{"compound": "rock-salt niobium(IV) carbide", "space_group": "Fm-3m", "method": "PBE", "calculated band gap [eV]": 0.00, "expt.": "band gap = 0 eV (NaCl type, a metal, no gap)"}
{"compound": "Nb2Ga7C", "space_group": "R-3m", "system": "wavelength: 532, thickness: 10", "method": "PBEsol, for the best-conducting or the mean polarisation", "energy of the lowest plasmon for the best-conducting or the mean polarisation [eV]": 15.15}
{"compound": "CsAgCl2", "space_group": "R-3m", "method": "r2SCAN", "electronic permittivity": 3.16, "lowest optical vibration [cm⁻¹]": 49, "highest vibration at Γ, with the longitudinal shift [cm⁻¹]": 181, "frequency of Ag with the other atoms held [cm⁻¹]": 57}
{"compound": "Ru3OsSi4", "space_group": "Im-3m", "method": "r2SCAN", "net moment [μB/atom]": 0.00}
{"compound": "Sr2Ti3O8", "space_group": "C2/m", "method": "r2SCAN", "volume [Å³/atom]": 13.3}
{"compound": "SrHg2F4", "space_group": "R-3m", "method": "r2SCAN", "net moment [μB/atom]": 0.00}
{"compound": "ThPtSi", "space_group": "I41md", "method": "PBEsol, Reuss's bound at 300 K", "Reuss bulk modulus at 300 K by PBEsol [GPa]": 147.3}
{"compound": "HgZn2S3", "space_group": "Imm2", "method": "r²SCAN+rVV10, averaged at 300 K", "mean hole mass [mₑ]": 0.65}